[r2SCAN] LuRu2Si2 in #139, (105) face: surface formation energy = 1.86 J/m2